Calculated properties

Compound & Symmetry & Theory & E_f [eV per atom] \\
\hline
PbSrSiS4 & Pnma, orthorhombic & r2SCAN & -1.24 \\